Computed values

HSE06 + SOC gives n-type conduction in trigonal AgScTe₂ in P3̄m1 a Seebeck coefficient at 300 K and a carrier concentration of 1e+18 cm⁻³ of -548 μV K⁻¹, a Seebeck coefficient at 300 K and a carrier concentration of 1e+19 cm⁻³ of -351 μV K⁻¹, a Seebeck coefficient at 300 K and a carrier concentration of 1e+20 cm⁻³ of -170 μV K⁻¹ and a Seebeck coefficient at 300 K and a carrier concentration of 1e+21 cm⁻³ of -56 μV K⁻¹. r²SCAN + SOC predicts that n-type conduction in MoSi2-type OsAl₂ (remark: The undoped crystal's own electrons and holes change the coefficient by 10 μV/K or more up to 10¹⁹ per cm³ at 600 K and up to 10²⁰ at 900 K, and the second set's often at heavier doping and lower temperature too. Those values, of which some even have their sign reversed, hang on the gap, and on giving electrons and holes the same relaxation time. HSE06 gives these bands a gap of 1.05 eV) has a Seebeck coefficient at 300 K and a carrier concentration of 1e+18 cm⁻³ of -563 μV K⁻¹, a Seebeck coefficient at 300 K and a carrier concentration of 1e+19 cm⁻³ of -366 μV K⁻¹, a Seebeck coefficient at 300 K and a carrier concentration of 1e+20 cm⁻³ of -182 μV K⁻¹ and a Seebeck coefficient at 300 K and a carrier concentration of 1e+21 cm⁻³ of -81 μV K⁻¹. r²SCAN + SOC predicts that holes in La2ZnTiO6 in P21/c has a Seebeck coefficient at 300 K and a carrier concentration of 1e+18 cm⁻³ of 605 μV K⁻¹, a Seebeck coefficient at 300 K and a carrier concentration of 1e+19 cm⁻³ of 410 μV K⁻¹, a Seebeck coefficient at 300 K and a carrier concentration of 1e+20 cm⁻³ of 240 μV K⁻¹ and a Seebeck coefficient at 300 K and a carrier concentration of 1e+21 cm⁻³ of 112 μV K⁻¹. r²SCAN + SOC predicts that n-type conduction in orthorhombic BaSr₂ZrO₅ in Immm has a Seebeck coefficient at 300 K and a carrier concentration of 1e+18 cm⁻³ of -530 μV K⁻¹, a Seebeck coefficient at 300 K and a carrier concentration of 1e+19 cm⁻³ of -334 μV K⁻¹, a Seebeck coefficient at 300 K and a carrier concentration of 1e+20 cm⁻³ of -157 μV K⁻¹ and a Seebeck coefficient at 300 K and a carrier concentration of 1e+21 cm⁻³ of -47 μV K⁻¹.